Simulation summary

HSE06 gives AsBi2In5SnTe (P1) (remark: doubtful: it includes the strain energy of another functional's geometry) an enthalpy of formation of -0.17 eV per atom.
PET-OMat-S (machine-learned potential) gives AlAsBi4Ga4 (Imm2) an enthalpy of formation of 0.01 eV per atom.
r2SCAN gives Ag2SiTe4Zn (I-42m) an enthalpy of formation of -0.20 eV per atom.
BEEF-vdW predicts that Ba2MnN3 (P-1) (remark: doubtful: it includes the strain energy of another functional's geometry) has an enthalpy of formation of -0.73 eV per atom.
rVV10 gives Pt2S6SeTeTi2 (P1) an enthalpy of formation of -0.84 eV per atom.
r2SCAN predicts that CrHf2N4Ti (Imma) (Imma ordering, 46% unlike pairs) has an enthalpy of formation of -1.64 eV per atom.
HSE06 gives C4MoSiW2 (P3m1) (P3m1 ordering, 30% unlike pairs) (remark: doubtful: it includes the strain energy of another functional's geometry) an enthalpy of formation of 0.46 eV per atom.
PBEsol predicts that AlFe2InRh2Ti2 (P-4m2) has an enthalpy of formation of -0.59 eV per atom.
SevenNet-l3i5 (machine-learned potential) predicts that O6Pb3Se (R-3) has an enthalpy of formation of -0.91 eV per atom.
r2SCAN+rVV10 gives AgAu3Cr2Pt2 (Fmmm) an enthalpy of formation of -0.10 eV per atom.
rev-vdW-DF2 predicts that MoSeTe (P1) has an enthalpy of formation of -0.39 eV per atom.
r2SCAN predicts that Ag2ZnGeS2Se2 (Fmm2) has an enthalpy of formation of -0.41 eV per atom.
PBEsol predicts that CaAg2TiSSe3 (P1) has an enthalpy of formation of -0.87 eV per atom.
PET-OMat-S (machine-learned potential) gives CoSb2W (P6_3/mmc) an enthalpy of formation of 0.30 eV per atom.
r2SCAN gives AgBaBiTe3 (P2_1/m) an enthalpy of formation of -0.85 eV per atom.
WC gives Ag3SbTe4 (C2/m) (remark: doubtful: it includes the strain energy of another functional's geometry) an enthalpy of formation of 0.01 eV per atom.